| crystal | case | functional | remark | result |
|---|---|---|---|---|
| Y atom inserted into amorphous TiB2 | relaxed from the largest voids, site-averaged | RPBE on r2SCAN geometries | the same calculation in r2SCAN missed its lab check; a learned potential made the glass; the glass settled further at some sites; single hops understate the barrier to diffusion | minimum single-hop barrier 3.98 eV; saddle-point energy of the lowest-barrier hop relative to bulk Y 2.69 eV |
| La atom inserted into amorphous Ta4N | relaxed from the largest voids, site-averaged | r²SCAN | this method missed its lab check; a learned potential made the glass; single hops understate the barrier to diffusion | minimum single-hop barrier 3.30 eV; saddle-point energy of the lowest-barrier hop relative to bulk La 5.37 eV |
| Re atom inserted into amorphous W4N | relaxed from the largest voids, site-averaged | r²SCAN | this method missed its lab check; a learned potential made the glass; single hops understate the barrier to diffusion | minimum single-hop barrier 1.79 eV; saddle-point energy of the lowest-barrier hop relative to bulk Re 3.04 eV |
| Sn atom inserted into amorphous Ir45Ta55 | relaxed from the largest voids, site-averaged | r²SCAN | this method missed its lab check; a learned potential made the glass; other atoms move most in some hops; single hops understate the barrier to diffusion | minimum single-hop barrier 1.61 eV |